Calculated properties

With rev-vdW-DF2 on r2SCAN+rVV10 geometries, we obtain for the reaction Si-O + NH3 → Si-NH2 + H-O of one molecule with one Si-O bond in non-crystalline Y2Si2O7 (at one 1.64 Å bond picked as typical, with the attacked Si bonded to 4 O, and the leaving O to 1 Si and 2 Y at angles of 121° and 128° to the bond) (remark: not checked against measurements; a learned potential made the glass; other bonds change too; the search is unsure in glasses with a metal) an energy of the pre-reaction complex relative to the gas-phase molecule and the bare glass of 0.21 eV.

With HSE06-D3(BJ)//r2SCAN+rVV10, we obtain for the etch step (*O)3Si(CH3) + HF(g) + NH3(g) → (*O)3SiF + CH4(g) + NH3(g) (HF replacing CH3, with NH3 as the proton's relay) on low-cristobalite SiO2(101) with 4.9 Si–CH3 per square nanometre (1.63 nm² cell) (remark: r2SCAN+rVV10 missed its lab check on barriers) an activation energy from the adsorbed state of 1.71 eV, a ΔETS vs. isolated reactants of 0.77 eV and a reverse barrier height measured from the adsorbed product state of 2.67 eV.

With HSE06 on r2SCAN geometries, we obtain for Fe_i at the Frank partial (vacancy type) in cubic Si (space group Fd-3m) (Burgers vector 1/3⟨111⟩, line along ⟨110⟩, fault plane (111), core structure: 5/7 ring, with every atom fourfold, one defect per 15.4 Å of line) (remark: the same calculation in r2SCAN missed its lab check) a defect–dislocation interaction energy, attraction counted as positive, Fermi energy 0.17 eV above the valence band edge of 0.43 eV and a defect–dislocation interaction energy, attraction counted as positive, Fermi energy 0.92 eV above the valence band edge of 0.60 eV.

Calculations on a single Ar atom inserted into amorphous Ta36Si14N50 (mean over cells) with r2SCAN on a learned potential's geometries (remark: a learned potential made the glass; too high, as those sites weren't relaxed in DFT) yield a median relative energy of the remaining sites above the ground-state site of 4.79 eV.

Calculations on an I atom (bonded to 3 Mo of the surface) of reacted TiI4 (split into I3Ti (on Mo) and I (on Mo)) on bare Mo(110) (coverage 0.89 per nm²) with r2SCAN on r2SCAN+rVV10 geometries (remark: other products may be lower) yield a ground-state Bader charge of I of -0.48 e, a final-state Bader charge of I, including the core-hole charge of -0.10 e and an adsorbate Bader electron gain in the core-hole state (overstates charge transfer) of 0.68.

With r²SCAN, we obtain for a defect pair of a cadmium dopant on a gallium site and a calcium dopant on a gallium site (Cd_Ga–Ca_Ga) in hexagonal GaN (net spin 0 μB at charge 0 and 1 μB at charge -1) (remark: the spin is unsure; may be a broken-symmetry spin state; depends on the cell's size; such energies were too low in their lab check) a vertical transition energy for radiative electron capture, initial charge state 0 of 2.05 eV and a vertical absorption energy for exciting a valence band electron to the defect at charge 0 of 0.32 eV.

Calculations on a Cl atom (bonded to Mo, and to Ta of the surface; Cl-Mo 2.52 Å, Cl-surface Ta 2.46 Å; one of 2 alike) of intact adsorbed MoCl5 on distorted cubic TaN(100) without adsorbates (coverage 0.65 per nm²) with PBEsol ΔSCF on r2SCAN+rVV10 geometries (remark: its lab check passed, but had no case like this; the thin slab distorts; the surface is metastable, as it has a lower form; may be in another magnetic state; the slab is probably too thin, so it may be 0.4 eV off) yield a BE(Cl 2p3/2) relative to the Fermi edge with single-line experimental calibration of 199.08 eV.

Calculations on an unsaturated Ge bond with Ge_2Si back-bonds near the SiO2/Si0.25Ge0.75(001) interface, Si0.25Ge0.75 being strain-free (0.5 Å into the Si0.25Ge0.75 from interface 2, total charge 0, reaction: Ge-H + H′2 → Ge-H′ + HH′) with r2SCAN + transition-state theory with a kT/h prefactor (remark: one path at one site in one model; the same calculation in HSE06 missed its lab check) yield a log10(kf/s⁻¹) with zero-point energy correction at 125 °C of -23.6, a log10(kf/s⁻¹) with zero-point energy correction at 400 °C of -8.4, a log10 of the ZPE-corrected reverse rate constant in s⁻¹ at 125 °C of -14.2 and a log10 of the ZPE-corrected reverse rate constant in s⁻¹ at 400 °C of -2.9.

With transition-state theory on RPBE//r2SCAN+rVV10, we obtain for the reaction Br* + H* → HBr(g) (recombinative desorption) at an adatom and the nearest rest atom (Ge-Br and Sn-H) on otherwise clean adatom-reconstructed Ge(111)-2×2 surface (1.66 nm² cell) (remark: r2SCAN+rVV10 missed its lab check on barriers) a log10 of the rate constant in s⁻¹ at 300 °C of 5.7, a log10 of the rate constant in s⁻¹ at 400 °C of 6.8 and a log10 of the rate constant in s⁻¹ at 500 °C of 7.6.

With G0W0@ωB97X-D3(BJ)//ωB97X-D3(BJ), we obtain for gaseous BeH2 (name: beryllium dihydride) (remark: not checked against measurements) a BE of occupied level 2 (levels counted from the highest, degeneracies grouped) of 13.2 eV.

With optB88-vdW on rev-vdW-DF2 geometries, we obtain for an ordered monolayer of the alkyne C12H5F17 (R-C≡CH → RCC* + ½ H2, R = 1H,1H,2H,2H-perfluorodecyl) on clean Ni(111) (2.75 molecules per nm², 1 per cell) (remark: not checked against measurements; uncertain by about 0.2 μB) a m_spin(coated FM slab) − m_spin(uncoated FM slab) of -1.5 μB per molecule.

Calculations on a defect pair of an oxygen dopant on a phosphorus site and a nitrogen dopant on a phosphorus site (O_P–N_P) in zincblende GaP (space group F-43m) (charge 0, spin 1/2, about Cs symmetry, nucleus: P with 4 Ga at 2.35 to 2.38 Å, 5.51 Å from the atom with the most spin) with r2SCAN on HSE06 geometries (remark: the isotropic part lacks core polarization) yield a ³¹P isotropic hyperfine interaction a_iso of 43.9 MHz and a dipolar ³¹P hyperfine coupling T (A∥ = A_iso + 2T) of 4.33 MHz.

Calculations on the gas-phase dissociative ionization e⁻ + HfCp(OH)2 → Hf(OH)2⁺ + Cp + 2 e⁻ with CCSD(T)//ωB97X-D3(BJ) (remark: not checked against measurements) yield a thermodynamic energy threshold E_thr at 0 K of 10.85 eV.

Calculations on a palladium dopant on a lead site (Pd_Pb) in rhombohedral Pb2ZrTiO6 (space group R3m) (on the 3a site with 9 O neighbours at a mean 2.77 Å, with the pure elements as reservoirs) with HSE06 (remark: a lower state may be missing; a hybrid suits this metal reservoir poorly; not checked against measurements) yield a defect formation energy of the -2 charge state for EF at the valence band edge of 6.99 eV.

With ωB97M-V/SMD//B3LYP-D4 with 12 explicit outer waters plus a DLPNO-CCSD(T) correction found without them, we obtain for the exchange reaction H2O2 + [NbO(O2)2(H2O)2]⁻ ⇌ H2O + [Nb(O2)3(H2O)2]⁻ in aq. solution (ligand, in any protonation state: peroxide) (remark: not checked against measurements, and ωB97M-V/SMD's mean absolute error on binding constants is 2.5 log units) a decadic logarithm of Keq at 25 °C of 3.8.

With r²SCAN, we obtain for a single Br atom inserted into amorphous Ru50Ta50 (mean over cells, at the most stable site) (remark: a most stable site has a host atom moved to another place, and a lower one may have been missed; a learned potential made the glass) a nearest-neighbour distance of Br of 2.47 Å and a nearest-neighbour count of Br of 7.